Computed values

At the DD-PBE0 on HSE06 geometries level, Al_i in alpha-Al2O3 (R-3c, #167) (charge -2, spin 1/2, about C3 symmetry, nucleus: Al with 3 O at 1.81 Å and 1 Al at 2.25 Å, 4.67 Å from the atom with the most spin) (remark: the state is in doubt) shows a ²⁷Al C_Q of -11.0 MHz and a net spin within the atom's Voronoi cell of 0.005 electrons.

At the DD-PBE0 on HSE06 geometries level, As_Al in 2H-AlN (charge -3, spin 1/2, about C1 symmetry, nucleus: Al with 4 N at 1.81 to 1.90 Å, 3.22 Å from the atom with the most spin) (remark: this charge is never the stable one) shows a ²⁷Al C_Q of -4.97 MHz and a net spin within the atom's Voronoi cell of 0.007 electrons.